| Formula | Case | Method | Remark | Binding energy (positive if bound) relative to interstitial H 6.5 Å into the amorphous Al2O3 (Fermi level at the VBM of monolayer MoS2) [eV] | Binding energy (positive if bound) relative to interstitial H 6.5 Å into the amorphous Al2O3 (Fermi level at mid-gap of monolayer MoS2) [eV] | Binding energy (positive if bound) relative to interstitial H 6.5 Å into the amorphous Al2O3 (Fermi level at the CBM of monolayer MoS2) [eV] |
|---|---|---|---|---|---|---|
| an O dangling bond (backed by two Al) with added H near the interface of amorphous Al2O3 on monolayer MoS2 | 1.7 Å into the amorphous Al2O3 from interface 1 | r2SCAN+rVV10 | one site in one model; a lower structure may be missing; not checked against measurements | 1.47 | 1.47 | 1.47 |